Calculated properties

crystal, symmetry, system, method, remark, result, lab value
monoclinic ordered Ta₀.₅Nb₀.₅C, C2/m, -, PET-OMAD-S (machine-learned potential), -, K0 240 GPa, -
trigonal Co-Au-Sn-In compound CoAu₂SnIn, P3m1, spins alternating (10-10) planes, r2SCAN, -, magnetization M 0.0 μB per atom, -
NiAg4Al5, P3m1, -, PET-OMat-S (machine-learned potential), -, cell volume per atom 16 A^3/atom, -
tetragonal Cu-Au-Sn compound CuAuSn, I4/mmm, +1% biaxial strain in the (001) plane, PBEsol, -, cell volume per atom 18 A^3/atom, -
orthorhombic iron distannide, Fmmm, -, PBEsol, -, cell parameter a 5.248 angstrom; b 9.102 angstrom; lattice parameter c 9.112 angstrom; density ρ 8.950 g/cm³; mean nearest-neighbour distance 2.705 angstrom, -
tetragonal Pr₂HfN₂S₂, I4/mmm, -, r2SCAN, -, highest spin magnetic moment among all atomic sites 1.862 μ_B, -
tetragonal Cr-Mn-Al compound CrMnAl₂, P4/mmm, -, PBEsol, -, magnetization M 0.8 μB per atom, -
monoclinic lanthanum disilicate, P2₁, -, SevenNet-0 (machine-learned potential), -, K0 99 GPa, -
CoPt2Ni9, P-3m1, -, EAM (force field), -, cell volume per atom 11 A^3/atom, -
CuHg2GaS4, I-42m, -, PBEsol, without LO-TO splitting, maximum zone-center phonon frequency (no LO-TO splitting) 326 cm⁻¹, -
WMo₂ReS₈ (tungsten molybdenum rhenium sulfide), -, "two-dimensional (2D) nanosheet, +2% uniaxial strain along a shortest lattice vector", r2SCAN, -, density of states within about 0.2 eV of the Fermi energy 0.241 states/eV per atom; strain energy Es 3.810 meV per atom; uniaxial stress as force per unit width (positive for tension) 2.187 N/m, -
NaAu3ZrTe4, P-42m, -3.6% biaxial strain in the (100) plane, mTASK, doubtful, direction-averaged hole mass mh (harmonic mean) 0.549 m_0, -
TiV2C2, Immm, -, PBEsol, -, density of states within about 0.2 eV of the Fermi energy 0.394 states/eV per atom; Hill shear modulus 149.4 GPa; modulus of elasticity (Hill average) 364.7 GPa; VRH Poisson's ratio 0.221; longitudinal wave velocity of the polycrystalline aggregate 8.841 km/s; polycrystalline shear wave velocity 5.294 km/s, -
orthorhombic Sr₂CaMgCl₈ (strontium calcium magnesium chloride), Cmmm, +1% biaxial strain in the (100) plane, TM, -, strain energy Es 1.089 meV per atom; average in-plane stress (σxx + σyy)/2 (tensile > 0) 0.728 GPa, -
orthorhombic Ti₅Si (titanium silicide), Cmmm, -, PBEsol, doubtful: it relaxed to a cell whose proportions differ from the given one's by over 8%, cell volume per atom 16 A^3/atom, -
phi-AgIn2, I4/mcm, +0.75% uniaxial strain along [001], r2SCAN+SOC, -, density of states within about 0.2 eV of the Fermi energy 0.376 states/eV per atom, -
rhombohedral HgZn₃STe₃, R3m, +0.75% biaxial strain in the (0001) plane, r2SCAN, -, strain energy Es 0.837 meV per atom; average in-plane stress (σxx + σyy)/2 (tensile > 0) 0.693 GPa, -
tetragonal BaAgPO₄, P4̄2c, -, OFR2, -, cell volume per atom 19 A^3/atom, -
tetragonal Fe-Ru compound FeRu₂, I4/mmm, -, PBEsol+DMFT, -, largest paramagnetic-state d-shell local moment at long times 0.983 μ_B; instantaneous d-shell moment (maximum over sites) 2.083 μ_B; quasiparticle mass enhancement 1.837, -
tetragonal ordered Mg₀.₅Cd₀.₅S, P4/mmm, at 6 GPa, HSE06, -, cell volume per atom 18 A^3/atom, -
cubic phosphorus, Pm3̄m, -, mTASK, "doubtful: the k-mesh, or the interpolation on it, may be too coarse", power reflection coefficient at 589 nm 87.00 %; refractive index at 589 nm 1.044; extinction coefficient at 589 nm 5.287; refractive index at 193 nm 2.143; extinction coefficient at 193 nm 2.014, "P (I-43m): refractive index 2.117 (at 589 nm, optically isotropic form)"
monoclinic C₆H₁₄N₄O₆, P2₁/c, "+4.5% biaxial strain in the (100) plane, other dimensions held", SG4, doubtful, direction-averaged hole mass mh (harmonic mean) 8.632 m_0, -
orthorhombic BaPbAl₄Se₄Te₄, C222, -, HSE06, -, theoretical energy gap 2.6 eV, -
La3BiSe2, P-3m1, at 1 GPa, r2SCAN, -, relative volume change -1.498 %, -